Within r2SCAN on HSE06 geometries, Ca on Ga's site next to Ti on Ga's site in beta-Ga2O3 (space group C2/m) (charge +1, spin 1/2, on the Ga site with 6 O at a mean 2.00 Å and the Ga site with 6 O at a mean 2.00 Å, about C1 symmetry, nucleus: Ga with 6 O at 1.94 to 2.08 Å, 4.39 Å from the atom with the most spin) is found to have a nuclear quadrupole coupling constant (NQCC) of gallium-69 of 12.1 MHz and a Voronoi spin population of the atom of 0.000 electrons.
Within r2SCAN on HSE06 geometries, an indium–vacancy defect pair (InGa–VGa) in wurtzite GaN (charge -1, spin 1, about Cs symmetry, nucleus: Ga with 4 N at 1.92 to 1.96 Å, 1.92 Å from the atom with the most spin, mean of 2 alike) is found to have a nuclear quadrupole coupling constant (NQCC) of gallium-69 of 12.8 MHz and a Voronoi spin population of the atom of -0.007 electrons.